Q: What does RPBE give for Bi at the Σ5 (210)[001] symmetric tilt grain boundary in fcc Cu (one solute atom per 0.86 nm²) (remark: only its sign in r2SCAN was checked against measurements)?
A: The Rice-Wang ΔW$_{sep}$ per solute, most favorable free-surface site on either side of the fracture (< 0 embrittling) is -1.53 eV.

Q: What does RPBE give for S at the bcc Mo Σ13 (510)[001] symmetric tilt boundary (0.76 nm² per solute atom) (remark: only its sign in r2SCAN was checked against measurements)?
A: The free-surface minus interface segregation energy per solute atom (Rice-Wang, negative = embrittling), with the solute at its as-cleaved surface site is -1.86 eV.